Crystal & Symmetry & Case & Theory & Result & lab value \\
\hline
copper gold niobium selenide CuAu2NbSe4 & P-42m & - & DD-r2SCANH with spin-orbit coupling & calculated band gap 1.6 eV & - \\
Ni3GeTe2 & R3m & no spin & DFT-r2SCAN & density 7.38 g/cm³; cohesive energy 3.96 eV/atom; states at Fermi level 0.512 per eV per atom & Ni3GeTe2 (hexagonal, P63/mmc): density 7.89 g/cm³ (X-ray density) \\